{"compound": "near-interface Ge_Ga in an a-Al2O3/a-InGa3Zn2O8 stack", "system": "in the amorphous InGa3Zn2O8, 2.1 Å away from interface 1", "method": "HISS", "remark": "one site in one model; shallow levels aren't counted", "stable defect charge from VBM to CBM of amorphous InGa3Zn2O8 [e]": 1}